Computed values

We ran r²SCAN on ZnOs4Zr3 [Im-3m, no. 229] and found that its formation energy from the elements is -0.34 eV/atom.

We ran r2SCANh on Cu2CaO2 [I4_1/amd, no. 141] and found that its formation energy from the elements is -1.56 eV/atom.

We ran HSE06 with spin-orbit coupling on Ga2CdSb2Te [Imm2, no. 44] and found that its computed bandgap energy is 0.65 eV.

We ran r²SCAN on Pd6IrMn11 [Pmm2, no. 25] and found that its volume is 14.7 Å³ per atom.

We ran r²SCAN on CuGaSi2 [P-3m1] and found that its formation energy from the elements is 0.00 eV/atom.

When ordered W0.5Mo1.5N3 [Cmcm, no. 63] is calculated with r²SCAN, the formation energy from the elements is -0.51 eV/atom.

We ran r²SCAN on Fe2NbLiP2 [P4mm, no. 99] and found that its largest site-resolved magnetic moment is 2.31 μB, its net magnetization is 0.61 T, its modulus of the electron spin polarization P(EF) is 19 % and its energy advantage of parallel spin alignment over the best alternative arrangement is 59 meV per magnetic atom.

We ran r2SCAN+U on Mn2GeO4 [Pnma, no. 62] and found that its crystallographic density Dx is 4.78 g/cm³ and its energy relative to the most stable decomposition products is -23 meV atom⁻¹. Experiment gives it a density of 4.82 g/cm³ (α, olivine type, X-ray density).